DFT results

compound & symmetry & case & functional & result \\
\hline
Ba₂Rh & P3̄m1 & (112̄0) slab, 6.6 Å thick & BEEF-vdW & WF 2.43 eV \\
MgZrNi₂ & Fm3̄m & (110) slab, 8.7 Å thick & BEEF-vdW & surface energy 1.54 J/m2 \\